Simulation summary

gas-phase reaction BH2Ph → BH + C6H6 by PBE0-D3(BJ) → imaginary frequency of the transition state (absolute value) 604 cm-1, TS B-H bond distance (cleaving bond) 1.337 angstrom, TS B-C bond distance (cleaving bond) 2.024 angstrom, length of the incipient C-H bond at the first-order saddle point 1.263 angstrom
gas-phase reaction BMe2(NMe2) → BHMe2 + MeN=CH2 by PBE0-D3(BJ) → imaginary frequency of the transition state (absolute value) 277 cm-1, TS C-H bond distance (cleaving bond) 2.034 angstrom, TS B-N bond distance (cleaving bond) 1.835 angstrom, length of the incipient B-H bond at the first-order saddle point 1.244 angstrom
gas-phase reaction Ir(MeCp)(cod) + NH3 → Ir(NH2)(cod) + MeCpH, cod: 1,5-cyclooctadiene by ωB97M-V → imaginary frequency of the transition state (absolute value) 955 cm-1, TS N-H bond distance (cleaving bond) 1.481 angstrom, TS Ir-C bond distance (cleaving bond) 3.187 angstrom, length of the incipient C-H bond at the first-order saddle point 1.253 angstrom, length of the incipient Ir-N bond at the first-order saddle point 2.056 angstrom
gas-phase reaction TaF4(NEt2) → TaF4(NHEt) + C2H4 by PBE0-D3(BJ) → imaginary frequency of the transition state (absolute value) 1408 cm-1, TS C-H bond distance (cleaving bond) 1.258 angstrom, TS N-C bond distance (cleaving bond) 2.335 angstrom, length of the incipient N-H bond at the first-order saddle point 1.608 angstrom
gas-phase reaction GeCl4 + H2S → GeCl3(SH) + HCl by PBE0-D3(BJ) → imaginary frequency of the transition state (absolute value) 418 cm-1, TS S-H bond distance (cleaving bond) 1.483 angstrom, TS Ge-Cl bond distance (cleaving bond) 2.533 angstrom, length of the incipient Cl-H bond at the first-order saddle point 1.739 angstrom, length of the incipient Ge-S bond at the first-order saddle point 2.384 angstrom
the gas-phase reaction SiI2(CH3)2 → SiI2CH2 + CH4 by PBE0-D3(BJ) → imaginary frequency of the transition state (magnitude) 928 cm-1, stretched C-H bond length in the TS geometry (bond breaking) 1.766 angstrom, stretched Si-C bond length in the TS geometry (bond breaking) 2.166 angstrom, transition-state C–H distance for the bond being formed 1.268 angstrom
gas-phase reaction SnH3Et → SnH2 + C2H6 by PBE0-D3(BJ) → imaginary frequency of the transition state (absolute value) 1118 cm-1, TS Sn-H bond distance (cleaving bond) 1.699 angstrom, TS Sn-C bond distance (cleaving bond) 2.500 angstrom, length of the incipient C-H bond at the first-order saddle point 1.805 angstrom
the gas-phase reaction Sn(NEt2)4 → Sn(NHEt)(NEt2)3 + C2H4 by PBE0-D3(BJ) → imaginary frequency of the transition state (absolute value) 1074 cm-1, TS C-H bond distance (cleaving bond) 1.690 angstrom, TS N-C bond distance (cleaving bond) 1.551 angstrom, length of the incipient N-H bond at the first-order saddle point 1.153 angstrom